r2SCAN ΔSCF on HSE06 geometries predicts that a Si atom (bonded to 3 Si at 2.35 to 2.42 Å; 2.0 Å from the defect's centre; 3.9 Å into the Si from the interface) at a Si vacancy (charge 0; 4.8 Å into the Si from the interface) in a stack of structural model 3 of SiO2 on (001)-oriented Si (remark: atoms' shifts narrowly missed their lab check; one small model of the interface; the frozen core made Si's shifts 12% too large in test molecules) has a core-level Si 2p binding-energy shift (relative to the mean line inside the Si without the defect) of 0.22 eV.